{"compound": "isolated Pt_ad on Mo(110) (biaxial tension, ε = 3%)", "method": "r2SCAN+rVV10", "d_TS(ad–Mo), shortest, lowest-barrier hop [Å]": 2.46, "transition-state height above the clean surface's topmost atom, for the lowest-barrier hop [Å]": 1.90, "net atomic charge from Bader analysis at the saddle of the easiest hop [e]": -0.81, "absolute Hirshfeld spin moment of the adatom at the saddle point of the easiest hop [μB]": 0.00}
{"compound": "isolated Nb adatom on clean β-Mo2N(001)", "method": "rev-vdW-DF2", "remark": "the adatom is metastable, as it's lower once it enters or rearranges the surface", "closest Mo separation at the energetically most favourable adsorption site [Å]": 2.58, "adatom height at the lowest-energy site, relative to the outermost atom of the clean surface [Å]": 1.23, "Bader charge at the lowest-energy site [e]": 0.30, "unsigned Hirshfeld spin moment of the adatom in its ground-state adsorption site [μB]": 0.00}